Simulation summary

α-cristobalite SiO2(101) with 4.9 Q3 silanols (single Si-OH) per nm², reaction O-Fe(acac)2* + H2O → O-Fe(OH)(acac)* + Hacac (co-reactant's ligand exchange; following O-H* + Fe(acac)3 → O-Fe(acac)2* + Hacac; the grafted Fe is bonded to one O of the surface), periodic surface cell, 1.63 nm² by HSE06-D3(BJ)//r²SCAN+rVV10 (remark: r2SCAN+rVV10 missed its lab check on barriers; a higher saddle may lie on the way; a lower path may exist) → activation barrier (from the adsorbed state) 1.00 eV, transition-state energy (relative to the separated reactants) 0.21 eV, reverse barrier (from the adsorbed products) 0.08 eV, overall barrier (largest rise from any state to a later one, desorption included) 1.55 eV